hexagonal Rh$_{3}$W in P6$_{3}$/mmc, No. 194, vanadium-on-W substitution, 1/6 substitution; r2SCAN; unit-cell parameter a 5.453 Å; c-axis length 4.331 Å; mean dopant-site bond length (CN = 12) 2.695 Å; ΔV$_{atom}$/V$_{atom}$ -0.684 %
tetragonal InRh$_{2}$Si in P4/mmm, No. 123, neutral missing Rh atom (V$_\text{Rh}$), 32-atom simulation cell; r2SCAN; mean density of states in a window of roughly ±0.4 eV centred on E$_{F}$ 0.323 states/eV per atom